Computed values

crystal  symmetry  case  theory  mean atomic volume [A^3/atom]
B<sub>7</sub>N<sub>4</sub>P<sub>3</sub>  I-4m2  at 1.5 GPa  PBEsol  8.0
Ru<sub>7</sub>Ta  P-6m2  -  SevenNet-0 (machine-learned potential)  14.5